First-principles data

With r²SCAN, we obtain for neutral v_Ag (site 2 of 2) in Ag-Sn compound Ag3Sn in I4/mmm (supercell of 32 atoms) (remark: doubtful) an average DOS within approximately ±0.4 eV of the Fermi level of 0.262 states/eV per atom.

Calculations on Pt_Ni in Ti-Ni-Cu compound TiNi2Cu in P4/mmm (with 6.25% platinum) with r²SCAN yield an average DOS within approximately ±0.4 eV of the Fermi level of 0.467 states/eV per atom.

With GGA-PBEsol, we obtain for Ag_Au (14-fold site) in Ba-Au-Zn compound BaAu8Zn4 in C2/m (substitution level 1/16) an average DOS within approximately ±0.4 eV of the Fermi level of 0.310 states/eV per atom.

Calculations on rhombohedral perovskite LaCuO3 with HSE yield an average DOS within approximately ±0.4 eV of the Fermi level of 0.197 states/eV per atom.

Calculations on ScCoNiGe2 (scandium cobalt nickel germanide) in I-4m2 with HSE03 yield an average DOS within approximately ±0.4 eV of the Fermi level of 0.342 states/eV per atom, an electron spin polarization in an energy window around E_F of 5.27 % and a maximum local spin moment of 1.614 Bohr magnetons.

With r2SCAN+rVV10, we obtain for Fe3PtNi4 in I4/mmm an average DOS within approximately ±0.4 eV of the Fermi level of 0.586 states/eV per atom, an electron spin polarization in an energy window around E_F of -54.40 % and a maximum local spin moment of 3.184 Bohr magnetons.

Calculations on neutral Pd_Ba in Ba-Pd-Bi compound BaPd4Bi2 in P42/mnm (supercell of 28 atoms) with HISS yield an average DOS within approximately ±0.4 eV of the Fermi level of 0.421 states/eV per atom.

With LAK, we obtain for the Mg-Y-Co-Cu compound MgYCoCu3 in R3m an average DOS within approximately ±0.4 eV of the Fermi level of 0.621 states/eV per atom.

With r2SCAN+rVV10, we obtain for Ni_Pt in Y2PtSi3 (yttrium platinum silicide) in P6/mmm (substitution level 1/4) an average DOS within approximately ±0.4 eV of the Fermi level of 0.323 states/eV per atom.

Calculations on ordered LaPd2Ge1.5Si0.5 in P-4m2 with HISS yield an average DOS within approximately ±0.4 eV of the Fermi level of 0.379 states/eV per atom.

With mBEEF, we obtain for Cl_O (site 2 of 2) in hexagonal BaFeO3 (substitution level 1/18) an average DOS within approximately ±0.4 eV of the Fermi level of 0.181 states/eV per atom, an electron spin polarization in an energy window around E_F of -99.39 %, a total spin moment m_s of the cell of 19 Bohr magnetons and a maximum local spin moment of 3.891 Bohr magnetons.

With HSE, we obtain for Cd_Ni in PdNiGe (palladium nickel germanide) in P4/nmm (substitution level 1/8) an average DOS within approximately ±0.4 eV of the Fermi level of 0.295 states/eV per atom.

With r2SCAN+SOC, we obtain for neutral Ir_Al in Hf-Ir-Au-Al compound Hf3IrAu2Al3 in P31m (supercell of 27 atoms) an average DOS within approximately ±0.4 eV of the Fermi level of 0.532 states/eV per atom.

With TM, we obtain for a neutral Sb vacancy in PtSbS in P213 (24-atom cell) an average DOS within approximately ±0.4 eV of the Fermi level of 0.462 states/eV per atom.

Calculations on a neutral Ti-on-As antisite in Ti4As3 in I-43d (28-atom cell) with r²SCAN yield an average DOS within approximately ±0.4 eV of the Fermi level of 0.761 states/eV per atom.

With DFT-LDA, we obtain for Cu_Ag in Ca-Pd-Ag compound Ca3Pd2Ag in P4/mmm (substitution level 1/4) an average DOS within approximately ±0.4 eV of the Fermi level of 0.404 states/eV per atom.